DFT results

compound; space group; system; functional; remark; result
BaNiN3; C2/m; electrons; HSE06 + spin-orbit coupling; -; "absolute Seebeck coefficient S(T = 600 K) at doping level N = 1e+18 cm⁻³ -751 μV K⁻¹; absolute Seebeck coefficient S(T = 600 K) at doping level N = 1e+19 cm⁻³ -552 μV K⁻¹; absolute Seebeck coefficient S(T = 600 K) at doping level N = 1e+20 cm⁻³ -355 μV K⁻¹; absolute Seebeck coefficient S(T = 600 K) at doping level N = 1e+21 cm⁻³ -166 μV K⁻¹"
CdPd₃O₄; No. 223; conduction electrons; HSE06 + spin-orbit coupling; -; "absolute Seebeck coefficient S(T = 600 K) at doping level N = 1e+18 cm⁻³ -139 μV K⁻¹; absolute Seebeck coefficient S(T = 600 K) at doping level N = 1e+19 cm⁻³ -249 μV K⁻¹; absolute Seebeck coefficient S(T = 600 K) at doping level N = 1e+20 cm⁻³ -126 μV K⁻¹"
TaPtS₅; No. 63; holes in the valence band; r2SCAN + spin-orbit coupling; The undoped crystal's own electrons and holes change the coefficient by 10 μV/K or more up to 10²⁰ per cm³ at 300 K, up to 10²¹ at 600 K and up to 10²¹ at 900 K, and the second set's often at heavier doping and lower temperature too. Those values hang on the overlap, and on giving electrons and holes the same relaxation time. r2SCAN can close a real gap. HSE06 gives these bands no gap; "absolute Seebeck coefficient S(T = 600 K) at doping level N = 1e+18 cm⁻³ 6 μV K⁻¹; absolute Seebeck coefficient S(T = 600 K) at doping level N = 1e+19 cm⁻³ 6 μV K⁻¹; absolute Seebeck coefficient S(T = 600 K) at doping level N = 1e+20 cm⁻³ 7 μV K⁻¹"
γ-Ge3N4; Fd-3m; electrons; HSE06 + spin-orbit coupling; -; "absolute Seebeck coefficient S(T = 600 K) at doping level N = 1e+18 cm⁻³ -555 μV K⁻¹; absolute Seebeck coefficient S(T = 600 K) at doping level N = 1e+19 cm⁻³ -359 μV K⁻¹; absolute Seebeck coefficient S(T = 600 K) at doping level N = 1e+20 cm⁻³ -176 μV K⁻¹; absolute Seebeck coefficient S(T = 600 K) at doping level N = 1e+21 cm⁻³ -55 μV K⁻¹"
Y₃WB₇; No. 63; holes in the valence band; r2SCAN + spin-orbit coupling; The undoped crystal's own electrons and holes change the coefficient by 10 μV/K or more up to 10²¹ per cm³ at 300 K, up to 10²¹ at 600 K and up to 10²¹ at 900 K, and the second set's often at heavier doping and lower temperature too. Those values, of which some even have their sign reversed, hang on the overlap, and on giving electrons and holes the same relaxation time. r2SCAN can close a real gap. HSE06 gives these bands no gap; "absolute Seebeck coefficient S(T = 600 K) at doping level N = 1e+19 cm⁻³ -7 μV K⁻¹; absolute Seebeck coefficient S(T = 600 K) at doping level N = 1e+20 cm⁻³ -2 μV K⁻¹"
MgPd₂PtO₆; No. 65; holes in the valence band; HSE06 + spin-orbit coupling; -; absolute Seebeck coefficient S(T = 600 K) at doping level N = 1e+18 cm⁻³ 239 μV K⁻¹
4H-germanium; -; holes in the valence band; HSE06 + spin-orbit coupling; -; "absolute Seebeck coefficient S(T = 600 K) at doping level N = 1e+18 cm⁻³ 459 μV K⁻¹; absolute Seebeck coefficient S(T = 600 K) at doping level N = 1e+19 cm⁻³ 288 μV K⁻¹; absolute Seebeck coefficient S(T = 600 K) at doping level N = 1e+20 cm⁻³ 127 μV K⁻¹"
Ba₂MgF₆; No. 139; conduction electrons; HSE06 + spin-orbit coupling; -; "absolute Seebeck coefficient S(T = 600 K) at doping level N = 1e+18 cm⁻³ -541 μV K⁻¹; absolute Seebeck coefficient S(T = 600 K) at doping level N = 1e+19 cm⁻³ -344 μV K⁻¹; absolute Seebeck coefficient S(T = 600 K) at doping level N = 1e+20 cm⁻³ -167 μV K⁻¹; absolute Seebeck coefficient S(T = 600 K) at doping level N = 1e+21 cm⁻³ -59 μV K⁻¹"
Ba₃(BO₃)As; No. 194; conduction electrons; r2SCAN + spin-orbit coupling; -; absolute Seebeck coefficient S(T = 600 K) at doping level N = 1e+21 cm⁻³ -132 μV K⁻¹
ZnS; P63mc; holes; HSE06 + spin-orbit coupling; -; "absolute Seebeck coefficient S(T = 600 K) at doping level N = 1e+18 cm⁻³ 665 μV K⁻¹; absolute Seebeck coefficient S(T = 600 K) at doping level N = 1e+19 cm⁻³ 467 μV K⁻¹; absolute Seebeck coefficient S(T = 600 K) at doping level N = 1e+20 cm⁻³ 277 μV K⁻¹"
TiGeTe₆; No. 12; conduction electrons; r2SCAN + spin-orbit coupling; The undoped crystal's own electrons and holes change the coefficient by 10 μV/K or more up to 10¹⁹ per cm³ at 600 K and up to 10²⁰ at 900 K, and the second set's often at heavier doping and lower temperature too. Those values hang on the gap, and on giving electrons and holes the same relaxation time. r2SCAN usually makes a gap too narrow. HSE06 gives these bands a gap of 0.48 eV; absolute Seebeck coefficient S(T = 600 K) at doping level N = 1e+21 cm⁻³ -59 μV K⁻¹
LiHF₂ (lithium bifluoride); No. 166; holes in the valence band; HSE06 + spin-orbit coupling; -; "absolute Seebeck coefficient S(T = 600 K) at doping level N = 1e+18 cm⁻³ 911 μV K⁻¹; absolute Seebeck coefficient S(T = 600 K) at doping level N = 1e+19 cm⁻³ 713 μV K⁻¹; absolute Seebeck coefficient S(T = 600 K) at doping level N = 1e+20 cm⁻³ 515 μV K⁻¹; absolute Seebeck coefficient S(T = 600 K) at doping level N = 1e+21 cm⁻³ 317 μV K⁻¹"
vacancy-ordered double perovskite cesium platinum iodide; -; holes in the valence band; HSE06 + spin-orbit coupling; -; "absolute Seebeck coefficient S(T = 600 K) at doping level N = 1e+18 cm⁻³ 730 μV K⁻¹; absolute Seebeck coefficient S(T = 600 K) at doping level N = 1e+19 cm⁻³ 532 μV K⁻¹; absolute Seebeck coefficient S(T = 600 K) at doping level N = 1e+20 cm⁻³ 336 μV K⁻¹; absolute Seebeck coefficient S(T = 600 K) at doping level N = 1e+21 cm⁻³ 158 μV K⁻¹"
CaScAlSiO6; C2; electrons; HSE06 + spin-orbit coupling; -; "absolute Seebeck coefficient S(T = 600 K) at doping level N = 1e+18 cm⁻³ -782 μV K⁻¹; absolute Seebeck coefficient S(T = 600 K) at doping level N = 1e+19 cm⁻³ -583 μV K⁻¹; absolute Seebeck coefficient S(T = 600 K) at doping level N = 1e+20 cm⁻³ -385 μV K⁻¹; absolute Seebeck coefficient S(T = 600 K) at doping level N = 1e+21 cm⁻³ -189 μV K⁻¹"
BaCu₄As₂; No. 166; holes in the valence band; r2SCAN + spin-orbit coupling; The undoped crystal's own electrons and holes change the coefficient by 10 μV/K or more up to 10²¹ per cm³ at 300 K, up to 10²¹ at 600 K and up to 10²¹ at 900 K, and the second set's often at heavier doping and lower temperature too. Those values, of which some even have their sign reversed, hang on the overlap, and on giving electrons and holes the same relaxation time. r2SCAN can close a real gap; "absolute Seebeck coefficient S(T = 600 K) at doping level N = 1e+18 cm⁻³ -5 μV K⁻¹; absolute Seebeck coefficient S(T = 600 K) at doping level N = 1e+19 cm⁻³ -5 μV K⁻¹; absolute Seebeck coefficient S(T = 600 K) at doping level N = 1e+20 cm⁻³ -4 μV K⁻¹; absolute Seebeck coefficient S(T = 600 K) at doping level N = 1e+21 cm⁻³ 4 μV K⁻¹"
frohbergite (iron ditelluride); -; holes in the valence band; HSE06 + spin-orbit coupling; -; "absolute Seebeck coefficient S(T = 600 K) at doping level N = 1e+18 cm⁻³ 516 μV K⁻¹; absolute Seebeck coefficient S(T = 600 K) at doping level N = 1e+19 cm⁻³ 321 μV K⁻¹; absolute Seebeck coefficient S(T = 600 K) at doping level N = 1e+20 cm⁻³ 145 μV K⁻¹; absolute Seebeck coefficient S(T = 600 K) at doping level N = 1e+21 cm⁻³ 40 μV K⁻¹"